{"formula": "low-density amorphous structure of InGaZnO₄ at 5.53 grams per cubic centimetre", "case": "O atom (bonded to 2 In and 1 Zn; 2.88 Å from the defect) at interstitial H (charge +1; as a hydroxyl; nearest metals Zn at 2.5 Å, Zn at 2.5 Å, In at 2.8 Å, Zn at 3.4 Å and In at 3.5 Å)", "xc": "r2SCAN meta-GGA", "remark": "not checked against measurements; a learned potential made the glass; without the cell's charged background, about 0.2 eV higher per unit of positive charge; with the core hole its sign may differ", "O 1s binding energy shift without final-state effects, relative to the O average in the defect-free film [eV]": 0.01, "O 1s binding energy shift in the initial-state approximation, relative to the same atom without the defect [eV]": 0.13}